{"formula": "In-Zn-O in the amorphous phase (In:Zn at. ratio 1:5)", "case": "Zn atom (bonded to 4 O; 2.83 Å from the defect) at interstitial H (charge +1; as a hydroxyl; nearest metals Zn at 2.5 Å, Zn at 2.5 Å, Zn at 2.6 Å, Zn at 2.7 Å and Zn at 2.8 Å)", "xc": "r²SCAN", "remark": "such values missed their lab check; a learned potential made the glass; includes a lasting rearrangement of the glass", "⁶⁷Zn quadrupolar coupling constant C_Q [MHz]": 19.4, "η_Q": 0.51}
{"formula": "free pair of neutral magnesium and strontium atoms", "case": "spin-polarized (unrestricted), lowest state found", "xc": "scalar-relativistic r2SCAN", "⟨S²⟩ at 0.2 Å": 0.00, "⟨S²⟩ at 0.25 Å": 0.00, "⟨S²⟩ at 0.3 Å": 0.00, "⟨S²⟩ at 0.35 Å": 0.00, "⟨S²⟩ at 0.4 Å": 0.00, "⟨S²⟩ at 0.45 Å": 0.00}
{"formula": "monoclinic ZrO2", "sg": "P21/c", "case": "N dopant on an O site (N_O), charge +2, spin 1/2, on the O site with 3 Zr at a mean 2.09 Å, about C1 symmetry, nucleus: Zr with 6 O at 2.06 to 2.27 Å and 1 N at 2.26 Å, 2.26 Å from the atom with the most spin", "xc": "r2SCAN on HSE06 geometries", "remark": "the isotropic part lacks core polarization; in a test radical the isotropic part was over 25% off the all-electron value", "⁹¹Zr anisotropic hyperfine coupling constant b (A∥ = a + 2b) [MHz]": 0.71}
{"formula": "amorphous HfO2 with 6.7 OH per nm²", "case": "surface Hf atom (bonded to 6 O, and to N of the adsorbate; 3.3 Å below the adsorbate-free surface's top heavy atom) beside intact adsorbed 1,2,4-triazole, coverage 0.84 per nm²", "xc": "r2SCAN on r2SCAN+rVV10 geometries", "remark": "one small patch, and a learned potential made the glass", "ground-state QTAIM charge of Hf [e]": 2.63, "Bader charge on Hf in the core-hole state, including the charge of the hole [e]": 2.77}
{"formula": "a-SrTiO3", "case": "reaction Ti-O + H2O → Ti-OH + H-O of one molecule with one Ti-O bond, at one 1.76 Å bond picked for a low transition state, with the attacked Ti bonded to 5 O, and the leaving O to 1 Ti and 2 Sr at angles of 96° and 141° to the bond, in the product", "xc": "r2SCAN+rVV10", "remark": "a learned potential made the glass; other bonds change too; the attacked bond doesn't fully break", "Bader charge on Ti at the site of attack [e]": 2.28, "leaving O Bader charge [e]": -1.34, "net atomic charge of the molecule's O from Bader analysis [e]": -1.38, "net Bader charge on the transferring H [e]": 0.60}
{"formula": "low-density a-InGaZnO4 (ρ = 4.75 g/cm³)", "case": "In atom (neighbours O at 2.16, 2.20, 2.34, 2.44 and 2.47 Å; nearest metal Ga at 3.06 Å; 2.06 Å from the defect) with the most spin in its sphere at an O vacancy (charge +1; the missing O was bonded to 1 In and 3 Zn; nearest metals In at 2.1 Å, Zn at 2.1 Å, Zn at 2.4 Å, Zn at 3.0 Å and Zn at 3.1 Å)", "xc": "r²SCAN", "remark": "not checked against measurements; a learned potential made the glass; it may ionize in a larger cell; this method's Ga and In couplings were 30 to 70% too small in two measured radicals; the isotropic part lacks core polarization; this form is never the stable one in HSE06", "¹¹⁵In hyperfine tensor average (A_xx + A_yy + A_zz)/3 [MHz]": 4854, "¹¹⁵In HFCC (smallest-magnitude principal component) [MHz]": 4803, "¹¹⁵In A-tensor principal value (middle by absolute value) [MHz]": 4805, "principal hyperfine parameter A_ii of ¹¹⁵In (largest in magnitude) [MHz]": 4953}
{"formula": "Rh", "sg": "Fm-3m", "case": "Ni migration by the vacancy mechanism, on Rh's site, paired with a vacancy of Rh", "xc": "r²SCAN", "remark": "this method missed its lab check on differences between solutes", "diffusion activation energy at the equilibrium vacancy concentration [eV]": 3.46, "E_a for diffusion at constant c_v [eV]": 1.62}
{"formula": "gaseous IrCl3(NH2)⁻", "case": "triplet, anion of: amidotrichloroiridium", "xc": "ωB97X-D3(BJ)", "remark": "a ground state's spin is unsure", "largest Cl–Ir–N bond angle [deg]": 180}
{"formula": "the transition state of the gas-phase ligand exchange Ni(tmeda)Cl2 + SiH2Cl2 → NiH(tmeda)Cl + SiHCl3", "case": "triplet path; tmeda: tetramethylethylenediamine", "xc": "ωB97X-D3(BJ)", "r_Ni–Cl (breaking bond) [angstrom]": 2.49, "Mayer bond order for the Ni-Cl bond being cleaved": 0.35, "r_Si–H (breaking bond) [angstrom]": 1.56, "Mayer bond order for the Si-H bond being cleaved": 0.58, "interatomic distance R(Ni-H) of the incipient bond [angstrom]": 1.69, "Mayer bond order of the incipient Ni···H bond": 0.35}
{"formula": "self-trapped holes (a peroxide at charge +2) in amorphous In-Ga-Zn oxide (In:Ga:Zn = 1:4:1)", "case": "on atoms within a few Å of an O site at the top of the valence band, originally bonded to Ga at 1.80 Å, In at 2.07 Å, Zn at 2.09 Å, Fermi level at the conduction band minimum, against the perfect film", "xc": "HISS", "remark": "a learned potential made the glass; not checked against measurements, and a related check on crystals missed; a single hole may be bound too weakly; one site in one model; includes a lasting rearrangement of the glass", "charged-state formation energy (q = +1) [eV]": 3.38}
{"formula": "gas-phase addition pathway from OsO4 + CH4 to OsO2(CH3O)(OH)", "xc": "CCSD(T)//ωB97X-D3(BJ)", "remark": "not checked against measurements", "ΔH_rxn at 298 K [kJ/mol]": -11.5}
{"formula": "HfSiO4", "sg": "I41/amd", "case": "N on O's site next to P on Si's site, charge -2, Cs symmetry, local vibrational mode: the 2nd highest of 3, in a phonon gap", "xc": "r²SCAN", "KE(O)/KE(mode) for O at 1.63 Å from defect P (higher ratio of 2 such atoms)": 0.29, "fraction of the mode's kinetic energy on an O atom 1.63 Å from the defect's P (smaller fraction of 2 such atoms)": 0.29, "proportion of the vibrational mode's kinetic energy localised on the phosphorus of the defect": 0.26, "angle between the c axis and the displacement of the defect P atom [deg]": 90}